With HISS, we obtain for zinc-site aluminum (Al_{Zn}) in Gd2ZnO4 in C2/m (1 out of 4) (remark: doubtful: the cell isn't fully relaxed) a calculated widest gap near the Fermi level of 2.451 eV, a calculated gap between filled and empty levels of 1.613 eV, a net spin moment of the cell of 55 μB and a largest spin moment on one atom of 6.930 μB.